In6AsSb5 [P4mm] by DFT (r2SCAN) → lattice constant a 5.615 Å, lattice constant c 10.57 Å
Sn₆GeSi₅ [P3m1] by DFT (r2SCAN) → lattice constant a 4.238 Å, lattice constant c 21.15 Å
Ga₂Al₃N₄P [I4̄m2], silicon on the nitrogen site (next to 4 Al), 1-in-20 replacement by DFT (r2SCAN) → lattice constant a 3.294 Å, lattice constant c 23.26 Å, mean distance from the doped site to its 4 nearest neighbours 2.255 Å, change in volume per atom 3.333 %
CdZnGeO₄ [Cmcm], mercury on the cadmium site, 1-in-4 replacement by hybrid DFT (HSE06) → lattice constant a 6.077 Å, lattice constant b 9.244 Å, lattice constant c 6.326 Å, mean distance from the doped site to its 6 nearest neighbours 2.358 Å, change in volume per atom 1.106 %
La₃RhAg₂In₃ [P31m], zinc on the indium site, 1-in-9 replacement by DFT (r2SCAN) → lattice constant a 7.588 Å, lattice constant c 4.498 Å, mean distance from the doped site to its 12 nearest neighbours 3.193 Å, change in volume per atom -0.943 %
Ga₂AlP₂As [P3m1], sulfur on the phosphorus site (site 3 of 4), 1-in-12 replacement by DFT (r2SCAN) → lattice constant a 3.918 Å, lattice constant c 19.13 Å, mean distance from the doped site to its 4 nearest neighbours 2.460 Å, change in volume per atom 0.389 %
Sc₅In₂Al [I4/mmm] by DFT (r2SCAN) → lattice constant a 4.428 Å, lattice constant c 18.07 Å, density 4.512 g/cm³, mean distance to the nearest neighbour 3.117 Å, shortest distance between two atoms 3.112 Å
Ba₂Au₄ZnGa₃ [C222] by DFT (r2SCAN) → lattice constant a 6.618 Å, lattice constant b 6.626 Å, lattice constant c 10.40 Å
TiNb₃ [P4/mmm], scandium on the niobium site (next to 4 Nb and 4 Ti), 4.17% Sc doping by DFT (r2SCAN) → lattice constant a 4.662 Å, lattice constant c 3.289 Å, mean distance from the doped site to its 8 nearest neighbours 2.943 Å, change in volume per atom 0.844 %
2H-SnS2 [P-3m1], Ge substituting for Sn, 1 in 9 by r2SCAN+D3(BJ) → lattice constant a 3.632 Å, lattice constant c 5.959 Å, mean distance from the doped site to its 6 nearest neighbours 2.446 Å, change in volume per atom -1.381 %
rock-salt RbBr [Fm3̄m], sulfur on the bromine site, 1-in-16 replacement by DFT (r2SCAN) → lattice constant a 6.922 Å, mean distance from the doped site to its 6 nearest neighbours 3.441 Å, change in volume per atom -0.255 %
NaCaCrH6 [F-43m], Zn substituting for Cr, 1 in 4 by DFT (r2SCAN) → lattice constant a 7.196 Å, mean distance from the doped site to its 6 nearest neighbours 1.734 Å, change in volume per atom -1.517 %
Al₇As₃Sb₄ [R3m], selenium on the arsenic site (site 2 of 3), 1-in-12 replacement by DFT (r2SCAN) → lattice constant a 4.233 Å, lattice constant c 72.05 Å, mean distance from the doped site to its 4 nearest neighbours 2.621 Å, change in volume per atom 0.192 %
TiW₂AlC₂ [P6₃/mmc], silicon on the aluminum site, 1-in-8 replacement by DFT (r2SCAN) → lattice constant a 2.988 Å, lattice constant c 18.71 Å, mean distance from the doped site to its 12 nearest neighbours 2.849 Å, change in volume per atom -0.389 %
ScInAl2N4 [P3m1] by DFT (r2SCAN) → lattice constant a 3.308 Å, lattice constant c 21.37 Å
HfZr₂PtTe₈ [P3m1], antimony on the tellurium site (site 3 of 8), 1-in-32 replacement by r2SCAN+D3(BJ) → lattice constant a 3.985 Å, lattice constant c 25.54 Å, mean distance from the doped site to its 3 nearest neighbours 2.894 Å, change in volume per atom -0.227 %
Ta₅Ti₃C₈ [R3m], niobium on the tantalum site (site 3 of 5), 6.67% Nb doping by DFT (r2SCAN) → lattice constant a 3.127 Å, lattice constant c 61.10 Å, mean distance from the doped site to its 6 nearest neighbours 2.231 Å, change in volume per atom 0.045 %
Ba₃GaO₅ [I4/mcm], nitrogen on the oxygen site (14-fold site), 1-in-20 replacement by DFT (r2SCAN) → lattice constant a 7.240 Å, lattice constant c 11.81 Å, mean distance from the doped site to its 14 nearest neighbours 3.066 Å, change in volume per atom 0.097 %
ZrTa₂Nb₃ [P4/mmm] by DFT (r2SCAN) → lattice constant a 3.335 Å, lattice constant c 10.15 Å, density 10.76 g/cm³, mean distance to the nearest neighbour 2.863 Å, shortest distance between two atoms 2.822 Å
PbCdSe₂ [P6₃mc] by DFT (r2SCAN) → lattice constant a 4.247 Å, lattice constant c 15.64 Å, density 6.489 g/cm³, mean distance to the nearest neighbour 2.723 Å, shortest distance between two atoms 2.666 Å
B1 InP, chlorine on the phosphorus site, 1-in-16 replacement by DFT (r2SCAN) → lattice constant a 5.515 Å, mean distance from the doped site to its 6 nearest neighbours 2.892 Å, change in volume per atom 1.241 %
Si₂N₂O [Cmc2₁], sodium on the silicon site, 1-in-12 replacement by DFT (r2SCAN) → lattice constant a 9.009 Å, lattice constant b 5.511 Å, lattice constant c 4.863 Å, mean distance from the doped site to its 4 nearest neighbours 2.329 Å, change in volume per atom 1.615 %
Zr₃Ti₂TaN₆ [C2/m] by DFT (r2SCAN) → lattice constant a 5.444 Å, lattice constant b 9.429 Å, lattice constant c 5.429 Å, density 8.018 g/cm³, mean distance to the nearest neighbour 2.188 Å, β of the conventional cell 109.5 °
Sr₇In₃O₂ [P2/m], tin on the indium site (next to 2 In and 10 Sr), 1-in-6 replacement by DFT (r2SCAN) → lattice constant a 5.115 Å, lattice constant b 5.267 Å, lattice constant c 12.91 Å, mean distance from the doped site to its 12 nearest neighbours 3.612 Å, change in volume per atom -0.552 %